With DFT (r2SCAN), we obtain for Ti2PtO6 (#30) a calculated Eg^dir of 1.44 eV. With DFT (r2SCAN), we obtain for YPt5Al2 (I4/mmm) a volume of 15.8 Å^3/atom. With DFT (r2SCAN), we obtain for Pd19Ni2Sr9 (#164) a volume of 19.6 Å^3/atom. With DFT (r2SCAN), we obtain for Al2ZnSrS5 (#12) a net spin moment of 0.00 μ_B/atom.